elementary step *CH + *O → *C + *OH over Ru(0001) by r2SCAN+rVV10//rev-vdW-DF2 (remark: not checked against measurements) -> reaction energy at infinite separation of the adsorbed species 0.77 eV